transition-state theory on optB88-vdW//r2SCAN+rVV10 (no better than guessing on published processes) run on W(110) (clean) vs. a-SiO₂ (4.1 OH nm⁻²), initial uptake of (cyclopentadienyl)tris(dimethylamido)hafnium after the inhibitor benzotriazole (100 Pa; a full layer wherever it stays), at 10 Pa precursor (remark: r2SCAN+rVV10 missed its lab check on sticking probabilities; first steps on ideal surfaces, not a film's selectivity; one patch of a glass that a learned potential made; the slab has a lower form; this approach missed its lab check on selectivity; uptake on SiO2 is rough; uptake on W(110) is rough) finished: log10 of the W(110)/SiO₂ uptake rate ratio at 150 °C = -8.3, log10 of the W(110)/SiO₂ uptake rate ratio at 250 °C = -8.7, log10 of the W(110)/SiO₂ uptake rate ratio at 350 °C = -8.3